{"compound": "interstitial H in amorphous InGaZnO4", "system": "charge 0, with H bonded to Zn at 1.72 Å, In at 2.13 Å, and 2.17 Å from the nearest O", "method": "r2SCAN meta-GGA", "remark": "a learned potential made the glass", "Bader charge of H [e]": -0.19}
{"compound": "an O vacancy holding one H in amorphous In-Ga-Zn oxide (In:Ga:Zn = 1:3:2)", "system": "charge 0, with H bonded to Zn at 1.64 Å, Ga at 1.80 Å, and 2.51 Å from the nearest O", "method": "r2SCAN meta-GGA", "remark": "a learned potential made the glass", "Bader charge of H [e]": -0.46}